Computed values

formula  space group  system  functional  remark  result
Mg3MnO4  Pmmm, No. 47  +1.6% equibiaxial strain in (010), other strain components zero  DFT-r2SCAN  -  largest local magnetic moment (spin contribution) 4.303 μ_B; orbital moment m_orb of the most strongly magnetic element 0.002 μ_B; ΔE vs. the undeformed cell 5.677 meV atom⁻¹; average in-plane normal stress (+ tensile, − compressive) 5.595 GPa
VMo2TaSe8  P3m1  -1.5% uniaxial strain along [11-20]  DFT-HSE06  -  largest local magnetic moment (spin contribution) 1.289 μ_B
Pb2FeAsO6  Fm-3m  -  DFT-PBEsol  not the ground state  largest local magnetic moment (spin contribution) 3.906 μ_B
PdFe2Te4  C2/m, No. 12  AFM ↑↓↑↓  DFT-r2SCAN  -  largest local magnetic moment (spin contribution) 2.992 μ_B
Li3NpS4  Fmmm, No. 69  -  HISS  -  largest local magnetic moment (spin contribution) 2.435 μ_B
BaNiSe2O8  R-3, No. 148  -  LAK  -  largest local magnetic moment (spin contribution) 1.735 μ_B
Li2BaCrO4  I-42m  spins up-up-down-down  DFT (LDA)  -  largest local magnetic moment (spin contribution) 1.527 μ_B; ΔE relative to the FM-initialised state -1.197 meV per Cr atom
CrP  I41md  on the lattice of VP  DFT-HSE06  -  largest local magnetic moment (spin contribution) 1.917 μ_B
GdAgOTe  P4/nmm  -  rMS-RPBEl  -  largest local magnetic moment (spin contribution) 6.807 μ_B
ScCoC  P4_2/mmc, No. 131  FM state  DFT (LDA)  doubtful  largest local magnetic moment (spin contribution) 0.000 μ_B
TiCo  Pm-3m, No. 221  uniaxial [111] strain of -3.6%  DFT-PBEsol  doubtful  largest local magnetic moment (spin contribution) 0.647 μ_B
Zr2TiVS8  P-3m1  at 2 GPa  r²SCANh  -  largest local magnetic moment (spin contribution) 1.282 μ_B